Calculated properties

Task: estimate the HSE06 result for Ag₂FeGeSe₄ (Pmn2₁, #31) (remark: not the ground state).
Answer: net spin moment 0.5 μB per atom

Task: estimate the GAM result for Co₃CuAl₃ (R3m, #160) (+1.5% [0001] uniaxial strain).
Answer: net spin moment 0.6 μB per atom